GGA-PBEsol run on Cu2CdSiS2Se2 (C2), Bi substituting for Cd, 1 in 4 finished: substitution energy = 1.87 eV
HSE run on Sc4BBrCl4 (C2/m) finished: DOS within ~0.4 eV of EF = 0.292 states/eV per atom